First-principles data

According to DFT-r2SCAN, recoil-free γ-ray resonance absorption by gold-197 in Bi6AuZr10 (P-31m, #162) has a quadrupole splitting ΔE_Q of Au of 1.51 mm/s, a main component V_zz of the EFG tensor at Au of 14.3 ×10²¹ V/m² and a η_Q(Au) of 0.00.
According to DFT-r2SCAN, recoil-free γ-ray resonance absorption by gold-197 in ZnAu2IrBa8 (P2/m, #10) has a quadrupole splitting ΔE_Q of Au of 0.41 mm/s, a main component V_zz of the EFG tensor at Au of 3.83 ×10²¹ V/m² and a η_Q(Au) of 0.22.
According to DFT-r2SCAN, the 197Au Mössbauer spectrum of SrPdAuSi2 (I-4m2) has a quadrupole splitting ΔE_Q of Au of 0.31 mm/s, a main component V_zz of the EFG tensor at Au of 2.93 ×10²¹ V/m² and a η_Q(Au) of 0.00.
According to DFT-r2SCAN, recoil-free γ-ray resonance absorption by gold-197 in AuCa3 (Cmcm, #63) has a quadrupole splitting ΔE_Q of Au of 1.16 mm/s, a main component V_zz of the EFG tensor at Au of 10.8 ×10²¹ V/m² and a η_Q(Au) of 0.27.
At the DFT-r2SCAN level, the 197Au Mössbauer spectrum of YAuP2 (P4/nmm) shows a quadrupole splitting ΔE_Q of Au of 0.83 mm/s, a main component V_zz of the EFG tensor at Au of 7.84 ×10²¹ V/m² and a η_Q(Au) of 0.00.
According to DFT-r2SCAN, recoil-free γ-ray resonance absorption by iridium-193 in IrGdBa3O6 (R-3c, #167) has a quadrupole splitting ΔE_Q of Ir of 0.68 mm/s, a main component V_zz of the EFG tensor at Ir of 4.44 ×10²¹ V/m² and a η_Q(Ir) of 0.00.
According to DFT-r2SCAN, recoil-free γ-ray resonance absorption by gold-197 in AuLaSr2 (P4mm, #99) has a quadrupole splitting ΔE_Q of Au of -0.37 mm/s, a main component V_zz of the EFG tensor at Au of -3.50 ×10²¹ V/m² and a η_Q(Au) of 0.00.
According to DFT-r2SCAN, recoil-free γ-ray resonance absorption by gold-197 in Al5AuPtLa (Imm2, #44) has a quadrupole splitting ΔE_Q of Au of -0.30 mm/s, a main component V_zz of the EFG tensor at Au of -2.81 ×10²¹ V/m² and a η_Q(Au) of 0.18.
At the DFT-r2SCAN level, recoil-free γ-ray resonance absorption by iridium-193 in IrRh2Ti3 (P4/mmm, #123) shows a quadrupole splitting ΔE_Q of Ir of -0.33 mm/s, a main component V_zz of the EFG tensor at Ir of -2.16 ×10²¹ V/m² and a η_Q(Ir) of 0.00.
At the DFT-r2SCAN level, the 197Au Mössbauer spectrum of Ag4AuZn10 (C2/m) shows a quadrupole splitting ΔE_Q of Au of 1.91 mm/s, a main component V_zz of the EFG tensor at Au of 17.9 ×10²¹ V/m² and a η_Q(Au) of 0.22.
At the DFT-r2SCAN level, recoil-free γ-ray resonance absorption by iridium-193 in Zn3IrSc6 (P21/m, #11) shows a quadrupole splitting ΔE_Q of Ir of -1.89 mm/s, a main component V_zz of the EFG tensor at Ir of -12.0 ×10²¹ V/m² and a η_Q(Ir) of 0.38.
At the DFT-r2SCAN level, the 193Ir Mössbauer spectrum of Sc6IrPt5 (Cmmm) shows a quadrupole splitting ΔE_Q of Ir of 0.14 mm/s.
At the DFT-r2SCAN level, recoil-free γ-ray resonance absorption by iridium-193 in IrGaLi4O6 (C2, #5) shows a quadrupole splitting ΔE_Q of Ir of 2.91 mm/s, a main component V_zz of the EFG tensor at Ir of 18.9 ×10²¹ V/m² and a η_Q(Ir) of 0.07.
According to DFT-r2SCAN, recoil-free γ-ray resonance absorption by iridium-193 in IrCaF6 (R-3, #148) has a quadrupole splitting ΔE_Q of Ir of 7.10 mm/s, a main component V_zz of the EFG tensor at Ir of 46.0 ×10²¹ V/m² and a η_Q(Ir) of 0.00.
At the DFT-r2SCAN level, recoil-free γ-ray resonance absorption by iridium-193 in HfIr2Si (Cmcm, #63) shows a quadrupole splitting ΔE_Q of Ir of 2.73 mm/s, a main component V_zz of the EFG tensor at Ir of 16.1 ×10²¹ V/m² and a η_Q(Ir) of 0.81.
At the DFT-r2SCAN level, recoil-free γ-ray resonance absorption by iridium-193 in IrTiSr2O6 (C2/m, #12) shows a quadrupole splitting ΔE_Q of Ir of 0.08 mm/s.